Nb3B2 [P4/mbm] by MACE-MPA-0 (machine-learned potential) → atomic volume 13 Å^3/atom
CdCo2P2 [I4/mmm], +1.5% (100) biaxial strain by optB88-vdW → computed electronic band gap 0.0 eV
BaSr2Mg [Fm-3m] by LDA+SOC (remark: doubtful) → N(E) within ~0.2 eV of E_F 1.042 states/eV per atom, ⟨v_F⟩ 2.750 10⁵ m/s
PbZnSeTe [R3m] by BEEF-vdW → orientationally averaged effective hole mass (harmonic average) 0.341 m_0
K2NaLiSSe [Pmm2] by PBEsol → minimum optical phonon frequency ω_min at the Γ point (imaginary modes negative) 80.33 cm⁻¹, average high-frequency dielectric constant 3.831, directionally averaged long-wavelength refractive index 1.957
AlB2N3 [P3m1], 5 GPa by LDA → computed electronic band gap 2.8 eV
GaAlSb2 [P-4m2] by HSE06 → computed smallest direct gap 1.191 eV
KNaTeBr6 [P312], +1% uniaxial strain along [11-20], other dimensions held by r²SCAN (remark: without LO-TO splitting) → maximum zone-center phonon frequency (no LO-TO splitting) 194 cm⁻¹